Compound & Symmetry & System & Functional & Remark & Result \\
\hline
(2×1) Si(100) with H on every dimer atom, one each & - & etch step (*O)(*Si)(*SiH)SiF + HF(g) → (*O)(*Si)SiF2 + *SiH2 (HF breaking the Si-Si dimer bond; O inserted in one of its back bonds), A = 1.18 nm² per surface cell & r²SCAN+rVV10 & - & interatomic Si-F distance in the activated complex (bond made by the reaction) 1.98 Å; interatomic Si-H distance in the activated complex (bond made by the reaction) 1.96 Å; F-H separation at the saddle point (bond broken in the reaction) 1.04 Å; Si-Si distance at the transition state, a bond that the reaction breaks 2.97 Å; lower bound on the imaginary frequency of the transition state 417 cm⁻¹ \\
adsorbate-free Cu (111) facet & - & F atom (bonded to 3 Cu of the surface) of reacted ClF (split into F (on Cu) and Cl (on Cu)), adsorbed at a surface density of 1.14 × 10¹⁴ per cm² & PBEsol ΔSCF on r²SCAN+rVV10 geometries & not checked against measurements; other products may be lower & F 1s binding energy shift relative to F bonded to Cl in gas-phase ClF (work function of the adsorbate-free surface added) -6.40 eV \\
amorphous indium gallium oxide with an atomic In:Ga ratio of 2:1 & - & O atom (bonded to 4 In; to 3 In without the defect; 3.80 Å from the defect) at an O vacancy holding one H (charge -1; as H on metal; the missing O was bonded to 3 In and 1 Ga; nearest metals In at 1.7 Å, Ga at 2.2 Å, In at 2.2 Å, Ga at 2.5 Å and Ga at 3.5 Å) & HSE06 on r²SCAN geometries & such values missed their lab check; a learned potential made the glass; metals trap two of the electrons, and in HSE06 such forms are almost never as stable as charge +1 & ¹⁷O quadrupolar coupling constant C_Q 3.29 MHz \\
AlN & - & manganese dopant on an aluminum site (Mn$_{\mathrm{Al}}$), lowest-energy configuration for each charge state & DFT-HSE06 & not checked against measurements & lowest eigenvalue of the elastic dipole tensor in charge state 0 (positive for lattice expansion) -0.4 eV; intermediate eigenvalue of the elastic dipole tensor in charge state 0 (positive for lattice expansion) 6.2 eV; highest principal component of the elastic dipole tensor, P$_{max}$ (charge state 0, positive for expansion of the host) 6.2 eV \\
heavily Se-doped GaN (P6₃mc) at a doping level of 6.1×10²⁰ cm⁻³ (1.39% of N replaced) & - & periodic neutral impurities, r2SCAN lattice of the undoped host, spin-orbit coupling neglected & LAK on r²SCAN geometries & not checked against measurements & energy shift of the top of the valence band on doping, with the cores of the host atoms lined up -0.010 eV; retained spectral weight at the valence band maximum (VBM) 99 %; Se contribution to the valence band maximum 0.8 %; host-core-aligned shift of the conduction band minimum (CBM) with doping -0.014 eV; fraction of spectral weight preserved at the conduction band edge 98 %; Se contribution to the conduction band minimum 0.4 % \\
InP & - & carbon dopant on an indium site (C$_{\mathrm{In}}$), neutral, off-center C, 1 unpaired electron, defect concentration 1×10²⁰ cm⁻³ & PBEsol (partly with r²SCAN force constants) + T-matrix and Boltzmann transport & the same calculation in r2SCAN missed its lab check; leaves out scattering by the defect's spin or reorientation & average phonon-defect relaxation rate 1/τ at 0.5 THz, mass mismatch only 0.045 ns⁻¹; average phonon-defect relaxation rate 1/τ at 1 THz, mass mismatch only 0.80 ns⁻¹; average phonon-defect relaxation rate 1/τ at 1.5 THz, mass mismatch only 5.5 ns⁻¹; average phonon-defect relaxation rate 1/τ at 2 THz, mass mismatch only 27 ns⁻¹; average phonon-defect relaxation rate 1/τ at 3 THz, mass mismatch only 210 ns⁻¹ \\
perovskite cell of 8 BaZrO$_3$ units with 6 of its barium atoms replaced by calcium & - & unstressed P42mc structure, one quasi-random configuration, a ≤ b ≤ c in pseudocubic notation & DFT (LDA) & the same calculation in r2SCAN+rVV10 missed its lab check; the perovskite cell's tilts and polarity may come from its cation order; the cell is polar, so this may be a frozen ferroelectric's response & soft-mode frequency (E ∥ a) 131 cm⁻¹; frequency of the soft mode polarized along b 41 cm⁻¹; frequency of the soft mode polarized along c 41 cm⁻¹; soft-mode fraction of the ionic dielectric tensor component ε$_{ion}$,aa 0.15; fractional soft-mode contribution to ε$_{ion}$ along b 0.47; c-axis soft-mode contribution normalized to the c-axis ionic dielectric constant 0.47 \\
AlN, layered hexagonal, buckling suppressed by constraint, La dopant on 16.7% of cation sites & - & -1% biaxial strain relative to the wurtzite phase's (0001) plane, one Al$_{40}$La$_8$N$_{48}$ SQS cell & HSE06 on r²SCAN+rVV10 geometries & not checked against measurements & VBM relative to the wurtzite film's VBM (anion-aligned) 0.28 eV; lowest unoccupied eigenvalue with the wurtzite film's set to zero (anion alignment) -0.59 eV \\
NaCl & Fm$\bar{3}$m & decohesion between adjacent (211) planes, cleaved between atomic layers 1.14 Å apart, each surface terminated by both Na and Cl & DFT-r2SCAN & not checked against measurements & Griffith work of fracture after relaxation in a 1×1 in-plane cell (both fracture surfaces together) 1.084 J/m²; ideal work of separation W$_{sep}$ to create two unrelaxed surfaces 1.536 J/m²; σ$_{max}$ of the rigid traction–separation curve 6.20 GPa; crack opening at the maximum of the traction–separation curve 0.8 Å; unrelaxed cleavage energy per broken bond 0.46 eV \\
CHCHCHCHCH* → CHCHCH* + C$_2$H$_2$* on Si-terminated RhSi(011) (MnP-type, b < a < c) & - & - & optB88-vdW//rev-vdW-DF2 & the same calculation in rev-vdW-DF2 missed its lab check & E$_{TS}$ − E$_{IS}$, with the adsorbed reactant as initial state 1.17 eV \\
interstitial H in amorphous Ga-Zn oxide (Ga:Zn = 2:1) & - & 168-atom sample no. 5 & DFT-HSE06 & a learned potential made the glass; the activation energy is too high, to judge by measurements & long-range migration enthalpy E$_m$ from the ground-state site, q = +1 1.13 eV \\
non-crystalline In–Ga–Zn oxide with [In]:[Ga]:[Zn] = 2:1:1 & - & O atom (bonded to 2 In and 1 Zn at 1.91 to 2.09 Å), defect-free, melt-quenched sample 7 & LAK on r²SCAN geometries & such values missed their lab check; a learned potential made the glass & ¹⁷O quadrupolar coupling constant C_Q 4.02 MHz \\
Al(N(CH$_3$)$_2$)3I* → Al(N(CH$_3$)$_2$)3* + I* on the Al/Sc-terminated Al$_3$Sc(111) surface & - & - & RPBE//rev-vdW-DF2 & this method puts whole depositions too far uphill & reaction energy relative to isolated adsorbed species, without coadsorbate interactions -0.63 eV \\
bixbyite Y$_2$O$_3$ & - & hydrogen dopant on an oxygen site (H$_{\mathrm{O}}$), at the chemical-potential limit giving the lowest formation energy, Δμ(H) = -1.21 eV, Δμ(O) = -6.46 eV (elemental references) & r²SCAN with HSE06 band edges & not checked against measurements & E$_f$(q = +1, E$_F$ = E$_{VBM}$) -3.97 eV; E$_f$(q = -1, E$_F$ = E$_{VBM}$) 5.83 eV; E$_f$(q = -2, E$_F$ = E$_{VBM}$) 11.56 eV; E$_f$(q = -3, E$_F$ = E$_{VBM}$) 17.87 eV; ΔH$_f$ (E$_F$ = E$_{VBM}$ + E$_g$/2) -1.14 eV \\
Ge-doped monoclinic Hf$_{0.5}$Zr$_{0.5}$O$_2$ (P21/c) with 6.25% of cation sites substituted & - & coherent with the (111) plane of the polar phase at -2% biaxial strain, in its own most stable orientation, one SQS supercell (Hf$_{15}$Zr$_{15}$Ge$_2$O$_{64}$) & HSE06 on r²SCAN+rVV10 geometries & not checked against measurements; the monoclinic phase is strongly distorted & offset of the highest occupied level from that of the polar Pca2_1 film, aligned at the anions -0.13 eV; anion-aligned conduction band edge, with the polar Pca21 film's conduction band edge as zero 0.03 eV \\
gaseous SbH2(tBu) & - & name: (tert-butyl)dihydridoantimony & ωB97X-D3(BJ) & - & Sb–H distance (center to ligand) 1.706 Å; Sb–C distance (center to ligand) 2.167 Å; θ_C-Sb-H 95 degrees; bond angle ∠(H–Sb–H) 92 degrees \\
the reaction Al(CH3)Cl2* → Al(CH3)Cl* + Cl* on Mo(321) & - & - & rev-vdW-DF2 & this method missed its lab check; the saddle is mainly another motion than the bond's breaking; further bonds break past the saddle & E$_{TS}$ − E$_{IS}$, with the adsorbed reactant as initial state 0.01 eV; apparent activation energy relative to the gas-phase reactant -3.11 eV \\
amorphous TiO2 with 4.1 OH per nm² & - & reaction [C6H6N]* + Ru(tmm)(CO)3 → [C6H6N]Ru(tmm)(CO)2* + CO (Ru(tmm)(CO)3 = tricarbonyl(trimethylenemethane)ruthenium) at a full inhibitor layer of aniline (bound by aniline + OH* → C6H6N* + H2O; 2.7 per nm²), less one molecule per cell,, 1.46 nm² cell, gas at 10 Pa & transition-state theory on rev-vdW-DF2//r²SCAN+rVV10 & not checked against measurements; from a constrained structure, not a true saddle; one patch of a glass that a learned potential made; with estimated vibrations & log10 of the site-normalised net rate (s⁻¹) at 150 °C, parallel reactions not considered -16.0; log10 of the site-normalised net rate (s⁻¹) at 250 °C, parallel reactions not considered -13.1; log10 of the site-normalised net rate (s⁻¹) at 350 °C, parallel reactions not considered -11.1 \\
SiBr3Cl adsorbed on Si-terminated ZrSi2(021) (axes c < a < b) & - & - & detailed balance with unit sticking on r²SCAN+rVV10//rev-vdW-DF2 & the same calculation in rev-vdW-DF2 missed its lab check on binding energies & log10 of the desorption rate constant in s⁻¹ at 200 °C 12.4; log10 of the desorption rate constant in s⁻¹ at 300 °C 13.1; log10 of the desorption rate constant in s⁻¹ at 400 °C 13.5 \\
regular Al-O bond near the interface of Al2O3 on As-terminated In0.5Ga0.5As(001) & - & 1.0 Å into the amorphous Al2O3 from interface 1, the upper As-terminated (001) face of In0.5Ga0.5As against Al2O3, total charge 0, reaction: Al-O + H2O → Al-OH + H-O & DFT-HSE06 & one path at one site in one model; the bonds that change differ from those named; the reactants have a lower arrangement; not checked against measurements & initial-state energy on the reaction path, measured from the bare neutral site and isolated H$_2$O 0.53 eV \\
Al at the coincidence interface of Mo(110) with bcc Ta(110) & - & one solute atom per 0.63 nm², matched at 9:8 surface cells, rotated by 19.5°, Ta strained by 1.1% and 1.1% & RPBE & not checked against measurements; an idealized interface, with no sites tried inside the Ta; an atom of the conductor has entered the other material & min E$_{seg}$ vs. substitutional solute in bulk Mo (E$_{seg}$ < 0: segregation favored) 0.06 eV \\
monoclinic HfO2 & P21/c & C on O's site next to interstitial Li, in its lowest form at each charge & DD-r²SCAN & not checked against measurements & min eig(P$_{ij}$), elastic dipole tensor, q = -1, E$_F$ − E$_{VBM}$ = 0 (positive for expansion) 6.5 eV; elastic dipole tensor, middle principal component, q = -1, E$_F$ at VBM, positive if the defect expands the lattice 7.3 eV; largest elastic dipole eigenvalue at charge -1, Fermi energy at the valence-band maximum (positive if the lattice expands) 20.9 eV \\
amorphous SiO2 of low density & - & one CO molecule, at one cell's bottleneck, in a ring of 9 Si and 9 O atoms, centred 2.6 Å from the nearest atom of the undisturbed glass, closest contact C to O 2.75 Å & transition-state theory on r²SCAN+rVV10 & not checked against measurements; the glass is a bond-switching model; uncertain by an order of magnitude or more; a real film may be far more permeable & log₁₀[P/(mol m⁻¹ s⁻¹ Pa⁻¹)] (that cell, dilute gas, 25 °C) -13.6; log₁₀[P/(mol m⁻¹ s⁻¹ Pa⁻¹)] (that cell, dilute gas, 200 °C) -13.8; log₁₀[P/(mol m⁻¹ s⁻¹ Pa⁻¹)] (that cell, dilute gas, 400 °C) -13.9; log₁₀[P/(mol m⁻¹ s⁻¹ Pa⁻¹)] (that cell, dilute gas, 900 °C) -13.8 \\
β-Ga2O3 & C2/m & vacancy of O, charge +2, on the Ga site with 4 O at 1.84 to 1.87 Å and the O site with 4 Ga at 1.87 to 2.08 Å, atom: Ga with 5 O at 1.85 to 2.04 Å, 2.2 Å from the defect & PBEsol ΔSCF on r²SCAN geometries & such values missed their lab check, which had only other elements & Ga 2p binding energy shift with respect to the corresponding site in the pristine bulk 0.98 eV; Ga 2p binding energy minus its site-averaged value in the defect-free lattice 0.92 eV \\
Al- and Ta-codoped o-HfO$_2$ (Pca2₁), Al at 3.12% and Ta at 3.12% of the cation sublattice & - & relaxed lattice parameters and positions (zero stress), one Hf$_{30}$AlTaO$_{64}$ SQS, no configurational averaging & DFT (LDA) & not checked against measurements & mean high-frequency relative permittivity 5.16 \\
gas-phase reaction B(vinyl)3 → BH(vinyl)2 + C2H2 & - & - & ωB97M(2)//PBE0-D3(BJ) & not checked against measurements & ΔH$_{rxn}$ at 298 K 185.0 kJ/mol \\
bare Co(0001) & - & reaction MoCp2H2 → MoH(C5H5)2* + H* (MoCp2H2 = bis(cyclopentadienyl)dihydridomolybdenum), 0.84 nm² cell, gas at 10 Pa & transition-state theory on optB88-vdW//r²SCAN+rVV10 & r2SCAN+rVV10 missed its lab check on sticking probabilities; assumes that the H is carried off; crowded by its periodic images; the adsorbed molecule has a nearly broken bond & log10 of the site-normalised net rate (s⁻¹) at 150 °C, parallel reactions not considered 4.2; log10 of the site-normalised net rate (s⁻¹) at 250 °C, parallel reactions not considered 4.2; log10 of the site-normalised net rate (s⁻¹) at 350 °C, parallel reactions not considered 4.1; log10 of the site-normalised net rate (s⁻¹) at 450 °C, parallel reactions not considered 4.1 \\
Ag(111)-supported Co2 cluster & - & best structure from the search, no reaction with the substrate & r²SCAN+rVV10 & this method missed its lab check; the reference is hcp Co, though this method puts fcc lower & E$_{form}$ per atom (vs. bulk metal) 2.07 eV \\
an isolated pair of neutral Mg and Br atoms & - & lowest electronic state found, spin-unrestricted & scalar-relativistic r²SCAN & - & net number of unpaired electrons at 0.5 Å 1; net number of unpaired electrons at 0.7 Å 1; net number of unpaired electrons at 0.8 Å 1; net number of unpaired electrons at 0.9 Å 1; net number of unpaired electrons at 1 Å 1; net number of unpaired electrons at 1.1 Å 1 \\
lone Mo atom on a one-layer-thick, defect-free h-BN membrane without a substrate & - & adsorption site, 72-atom periodic sheet & HSE06+rVV10 on r²SCAN+rVV10 geometries & - & highest occupied level relative to vacuum on the atom side -4.53 eV; lowest unoccupied molecular orbital (LUMO) energy with respect to the vacuum on the atom's side of the sheet -1.79 eV \\
adsorbate-free Ir (111) facet & - & C atom (bonded to O and Co, and to Ir of the surface) of intact adsorbed CoCp(CO)2, adsorbed at a surface density of 0.98 × 10¹⁴ per cm² & r²SCAN ΔSCF on r²SCAN+rVV10 geometries & not checked against measurements; partly dissociated, with a bond stretched by over 18%; at best metastable, as a reacted form is lower & C 1s CLS (ref. C bonded to O and Co in gaseous Co(C5H5)(CO)2, work function of the adsorbate-free surface added) -1.43 eV; initial-state part of the C 1s shift (relative to C bonded to O and Co in gaseous CoCp(CO)2, after adding the adsorbate-free surface's work function) 1.43 eV; final-state (screening) part of the C 1s shift (relative to C bonded to O and Co in gaseous CoCp(CO)2, after adding the adsorbate-free surface's work function) -2.86 eV \\
Al(110) slab, initially bare, with O surface coverage of 2.2 atoms per square nanometre & - & reaction O(g) → O(surface), A = 0.90 nm² per surface cell & r²SCAN+rVV10 & this method missed its lab check & average reaction energy from zero to this coverage -7.19 eV \\